Within B2GP-PLYP-D3(BJ)//ωB97X-D3(BJ), the gas-phase electron-impact dissociative ionization e + CFI$_3$ → CFI$_2$⁺ + I + 2e (remark: this method's mean absolute error is over its lab check's limit) is found to have a minimum energy thermochemically required for the reaction at 0 K of 9.43 eV. the reaction NCl$_3$(g) + e⁻ → NCl$_2$⁺(g) + Cl⁻(g) + e⁻ was studied in ωB97M-V//ωB97X-D3(BJ) (remark: not checked against measurements), where its minimum energy thermochemically required for the reaction at 0 K equals 7.89 eV. Within PBE0-D3(BJ)//ωB97X-D3(BJ), the gas-phase dissociative electron attachment e⁻ + MeNO2 → NO2⁻ + CH3 (parent molecule: nitromethane) (remark: not checked against measurements) is found to have a minimum energy thermochemically required for the reaction at 0 K of 0.44 eV. Within B2GP-PLYP-D3(BJ)//ωB97X-D3(BJ), the gas-phase dissociative ionization e⁻ + AlH3(PMe3) → AlH2(PMe3)⁺ + H + 2 e⁻ (remark: not checked against measurements) is found to have a minimum energy thermochemically required for the reaction at 0 K of 8.71 eV. Within CCSD(T)//ωB97X-D3(BJ), the gas-phase electron-impact dissociative ionization SnH$_2$(CF$_3$) + e⁻ → H⁺ + SnH(CF$_3$) + 2e⁻ (remark: not checked against measurements) is found to have a minimum energy thermochemically required for the reaction at 0 K of 15.46 eV. the gas-phase ion-pair formation e⁻ + 4-NCC6H4NH2 → C7H4N⁺ (SMILES N#Cc1cc[c]cc1) + NH2⁻ + e⁻ (parent molecule: 4-aminobenzonitrile) was studied in PBE0-D3(BJ)//ωB97X-D3(BJ) (remark: not checked against measurements), where its minimum energy thermochemically required for the reaction at 0 K equals 12.89 eV. the reaction GeF(NH$_2$)$_3$(g) + e⁻ → Ge(NH$_2$)$_3$(g) + F⁻(g) was studied in PBE0-D3(BJ)//ωB97X-D3(BJ) (remark: not checked against measurements), where its minimum energy thermochemically required for the reaction at 0 K equals 2.21 eV. Within CCSD(T)//ωB97X-D3(BJ), the gas-phase reaction e + Zn(NCO) → NCO⁺ + Zn + 2e (remark: not checked against measurements) is found to have a minimum energy thermochemically required for the reaction at 0 K of 13.70 eV. Within r2SCAN-D4//ωB97X-D3(BJ), the gas-phase dissociative ionization e⁻ + Hf(NMe2)2(OiPr) → Hf(NMe2)(OiPr)⁺ + NMe2 + 2 e⁻ (remark: not checked against measurements) is found to have a minimum energy thermochemically required for the reaction at 0 K of 9.37 eV. Within ωB97M-V//ωB97X-D3(BJ), the gas-phase dissociative ionization e⁻ + VO(OMe) → V(OMe) + O⁺ + 2 e⁻ (remark: not checked against measurements) is found to have a minimum energy thermochemically required for the reaction at 0 K of 20.15 eV. Within r2SCAN-D4//ωB97X-D3(BJ), the gas-phase dissociative ionization e⁻ + Ti(MeCp)Cl3 → Ti(MeCp)Cl2 + Cl⁺ + 2 e⁻ (remark: not checked against measurements) is found to have a minimum energy thermochemically required for the reaction at 0 K of 16.92 eV. the gas-phase electron-impact dissociative ionization POF$_2$ + e⁻ → F⁺ + POF + 2e⁻ was studied in r2SCAN-D4//ωB97X-D3(BJ) (remark: not checked against measurements), where its minimum energy thermochemically required for the reaction at 0 K equals 21.05 eV. the gas-phase electron-impact dissociative ionization HfCl$_2$(OH)$_2$ + e⁻ → Cl⁺ + HfCl(OH)$_2$ + 2e⁻ was studied in ωB97M-V//ωB97X-D3(BJ) (remark: not checked against measurements), where its minimum energy thermochemically required for the reaction at 0 K equals 18.33 eV. the gas-phase electron-impact dissociative ionization Mo(O)H + e⁻ → H⁺ + MoO + 2e⁻ was studied in CCSD(T)//ωB97X-D3(BJ) (remark: not checked against measurements; some of this molecule's thresholds have a large triples correction), where its minimum energy thermochemically required for the reaction at 0 K equals 16.57 eV. Cl atom elimination from MoF$_3$Cl upon gas-phase electron capture to leave the MoF$_3$⁻ anion was studied in B2GP-PLYP-D3(BJ)//ωB97X-D3(BJ) (remark: not checked against measurements; a ground state's spin is unsure), where its minimum energy thermochemically required for the reaction at 0 K equals 2.08 eV. Within CCSD(T)//ωB97X-D3(BJ), the reaction SiH$_3$SiH(g) + e⁻ → SiH(g) + SiH$_3$⁺(g) + 2e⁻ (remark: not checked against measurements) is found to have a minimum energy thermochemically required for the reaction at 0 K of 10.71 eV. dissociative electron capture by gaseous BH(AsH$_3$) to form atomic hydrogen and B(AsH$_3$)⁻ (a loose cluster of fragments) was studied in PBE0-D3(BJ)//ωB97X-D3(BJ) (remark: not checked against measurements; a ground state's spin is unsure; a species has a lower, rearranged form; the neutral has a lower form), where its minimum energy thermochemically required for the reaction at 0 K equals 2.77 eV. Within CCSD(T)//ωB97X-D3(BJ), the reaction CCl$_2$(g) + e⁻ → CCl(g) + Cl⁻(g) (remark: not checked against measurements) is found to have a minimum energy thermochemically required for the reaction at 0 K of -0.26 eV. the gas-phase dissociative ionization e⁻ + MgCl(NMe2) → Mg(NMe2) + Cl⁺ + 2 e⁻ was studied in r2SCAN-D4//ωB97X-D3(BJ) (remark: not checked against measurements), where its minimum energy thermochemically required for the reaction at 0 K equals 17.77 eV. Within B2GP-PLYP-D3(BJ)//ωB97X-D3(BJ), the gas-phase dissociative electron attachment e⁻ + Ru(OMe)3 → Ru(OMe)2⁻ + OCH3 (remark: not checked against measurements) is found to have a minimum energy thermochemically required for the reaction at 0 K of 1.41 eV. the reaction YI$_2$(g) + e⁻ → YI(g) + I⁻(g) was studied in CCSD(T)//ωB97X-D3(BJ) (remark: not checked against measurements), where its minimum energy thermochemically required for the reaction at 0 K equals 0.49 eV. Within PBE0-D3(BJ)//ωB97X-D3(BJ), the process e⁻ + CoO(OH)$_2$ → CoO(OH) + OH⁻ (dissociative attachment, gas phase) (remark: not checked against measurements; the double hybrid and the other functionals disagree) is found to have a minimum energy thermochemically required for the reaction at 0 K of 0.56 eV. Within CCSD(T)//ωB97X-D3(BJ), the gas-phase dissociative ionization e⁻ + ZnMe2(NH3) → ZnMe2⁺ + NH3 + 2 e⁻ (remark: not checked against measurements) is found to have a minimum energy thermochemically required for the reaction at 0 K of 9.30 eV. F atom elimination from TaF$_5$(CO) upon gas-phase electron capture to leave the TaF$_4$(CO)⁻ anion was studied in r2SCAN-D4//ωB97X-D3(BJ) (remark: not checked against measurements), where its minimum energy thermochemically required for the reaction at 0 K equals 3.47 eV. Within CCSD(T)//ωB97X-D3(BJ), the gas-phase dissociative ionization e⁻ + AlH3(NCMe) → AlH3⁺ + MeCN + 2 e⁻ (NCMe: acetonitrile) (remark: not checked against measurements) is found to have a minimum energy thermochemically required for the reaction at 0 K of 11.32 eV. Within ωB97M-V//ωB97X-D3(BJ), the gas-phase ion-pair formation e⁻ + InH(OiPr) → In(OiPr)⁺ + H⁻ + e⁻ (remark: not checked against measurements) is found to have a minimum energy thermochemically required for the reaction at 0 K of 8.33 eV. the gas-phase ion-pair formation e⁻ + BH2(OMe) → BH2⁺ + OCH3⁻ + e⁻ was studied in ωB97M-V//ωB97X-D3(BJ) (remark: not checked against measurements), where its minimum energy thermochemically required for the reaction at 0 K equals 12.71 eV. Within ωB97M-V//ωB97X-D3(BJ), the reaction RuOCl(g) + e⁻ → RuCl(g) + O⁻(g) (remark: not checked against measurements; unsure, as CCSD(T) disagrees; a ground state's spin is unsure) is found to have a minimum energy thermochemically required for the reaction at 0 K of 2.90 eV. Cl atom elimination from GeFCl$_2$ upon gas-phase electron capture to leave the GeFCl⁻ anion was studied in CCSD(T)//ωB97X-D3(BJ) (remark: not checked against measurements), where its minimum energy thermochemically required for the reaction at 0 K equals 0.65 eV. Within CCSD(T)//ωB97X-D3(BJ), the gas-phase electron-impact dissociative ionization e + WH$_2$Cl$_3$ → WH$_2$Cl$_2$⁺ + Cl + 2e (remark: not checked against measurements; a structure keeps a stray imaginary mode) is found to have a minimum energy thermochemically required for the reaction at 0 K of 11.71 eV. Within ωB97M-V//ωB97X-D3(BJ), the gas-phase dissociative electron attachment e⁻ + CHFBrI → CHFBr + I⁻ (remark: not checked against measurements) is found to have a minimum energy thermochemically required for the reaction at 0 K of -0.89 eV. the gas-phase dissociative electron attachment e⁻ + ZnMe(OiPr) → Zn(OiPr)⁻ + CH3 was studied in PBE0-D3(BJ)//ωB97X-D3(BJ) (remark: not checked against measurements), where its minimum energy thermochemically required for the reaction at 0 K equals 1.48 eV.